Q: What does DFT (r2SCAN) give for Pb substituting for W in scheelite-type BaWO4 [I41/a] (25% Pb)?
A: The net spin magnetization integrated over the cell is 2 μ_B and the largest atomic spin magnetic moment is 0.584 μ_B.

Q: What does DFT (r2SCAN) give for P-site Pb (Pb$_{\mathrm{P}}$) (site 1 of 2) in CaP [P-62m] (substituted fraction x = 1/18) (remark: doubtful)?
A: The net spin magnetization integrated over the cell is 0.500 μ_B and the largest atomic spin magnetic moment is 0.073 μ_B.

Q: What does DFT (r2SCAN) give for Ge substituting for Bi in LaBiO2Te [I4mm] (1 in 5) (remark: doubtful: the moment doesn't fit the electron count, so bands are partly filled on this k-mesh)?
A: The net spin magnetization integrated over the cell is 0.773 μ_B and the largest atomic spin magnetic moment is 0.148 μ_B.

Task: estimate the vdW-DF2 result for a neutral Fr monovacancy (V$_{\mathrm{Fr}}$) in Fr$_{4}$TiSe$_{4}$ [I-42m] (supercell of 36 atoms) (remark: doubtful: the moment doesn't fit the electron count, so bands are partly filled on this k-mesh).
Answer: net spin magnetization integrated over the cell 0.606 μ_B and largest atomic spin magnetic moment 0.082 μ_B

Task: estimate the DFT (r2SCAN) result for Zn-site Ag (Ag$_{\mathrm{Zn}}$) (site 6 of 6) in ZnO [P3m1] (5.56% Ag substitution) (remark: doubtful: the moment doesn't fit the electron count, so bands are partly filled on this k-mesh).
Answer: net spin magnetization integrated over the cell 0.838 μ_B and largest atomic spin magnetic moment 0.211 μ_B

Q: What does DFT (PBEsol) give for Se-site Sb (Sb$_{\mathrm{Se}}$) in Ag$_{2}$InGaSe$_{2}$Te$_{2}$ [C2] (substituted fraction x = 1/8) (remark: doubtful)?
A: The net spin magnetization integrated over the cell is 0.125 μ_B and the largest atomic spin magnetic moment is 0.026 μ_B.

Task: estimate the r²SCAN+D3(BJ) result for Te-site Bi (Bi$_{\mathrm{Te}}$) (site 4 of 6) in ordered Cd$_{0.5}$Hg$_{0.5}$Te [P3m1] (substituted fraction x = 1/24) (remark: doubtful: the moment doesn't fit the electron count, so bands are partly filled on this k-mesh).
Answer: net spin magnetization integrated over the cell 0.555 μ_B and largest atomic spin magnetic moment 0.120 μ_B

Q: What does DFT-LDA give for a neutral Si monovacancy (V$_{\mathrm{Si}}$) (site 1 of 2) in JBW-type SiO$_{2}$ (supercell of 36 atoms)?
A: The net spin magnetization integrated over the cell is 4 μ_B and the largest atomic spin magnetic moment is 0.539 μ_B.

Task: estimate the DFT (r2SCAN) result for O-site N (N$_{\mathrm{O}}$) in BeCdO$_{2}$ [I-42d] (12.5% N substitution).
Answer: net spin magnetization integrated over the cell 1 μ_B and largest atomic spin magnetic moment 0.541 μ_B

Task: estimate the DFT (PBEsol) result for neutral Na on the In site (Na$_{\mathrm{In}}$) (site 2 of 2) in Na$_{2}$In$_{2}$GeSe$_{6}$ [Cc] (supercell of 44 atoms).
Answer: net spin magnetization integrated over the cell 1.911 μ_B and largest atomic spin magnetic moment 0.218 μ_B

Task: estimate the DFT (r2SCAN) result for Ag substituting for Cu in H2CuSe2O6 [P21/c] (1 in 4) (remark: not the ground state; doubtful: the cells may be in different spin or electronic states, so their differences needn't come from the stated change).
Answer: net spin magnetization integrated over the cell 2 μ_B

Task: estimate the hybrid DFT (HSE06) result for a neutral Fe monovacancy (V$_{\mathrm{Fe}}$) in Sc$_{2}$FePt [Fm-3m] (supercell of 32 atoms) (remark: doubtful).
Answer: net spin magnetization integrated over the cell 3.095 μ_B

Q: What does DFT (PBEsol) give for Zn-site Sb (Sb$_{\mathrm{Zn}}$) in ZnWO$_{4}$ [P2/c] (substituted fraction x = 1/4)?
A: The net spin magnetization integrated over the cell is 0.969 μ_B and the largest atomic spin magnetic moment is 0.142 μ_B.

Task: estimate the HISS result for a neutral S monovacancy (v$_{\mathrm{S}}$) (4-fold site) in V$_{4}$PdS$_{8}$ [I-4m2] (supercell of 26 atoms).
Answer: net spin magnetization integrated over the cell 10 μ_B and largest atomic spin magnetic moment 1.773 μ_B

Q: What does r²SCAN+rVV10 give for Ga-site Ni (Ni$_{\mathrm{Ga}}$) in GaSb-I (substituted fraction x = 1/16) (remark: doubtful: the moment doesn't fit the electron count, so bands are partly filled on this k-mesh)?
A: The net spin magnetization integrated over the cell is 1.889 μ_B and the largest atomic spin magnetic moment is 0.881 μ_B.

Task: estimate the rSCAN result for a neutral interstitial Li atom (Li$_{\mathrm{i}}$) in CsMnCrF$_{6}$ [P312] (supercell of 27 atoms).
Answer: net spin magnetization integrated over the cell 25 μ_B and largest atomic spin magnetic moment 4.604 μ_B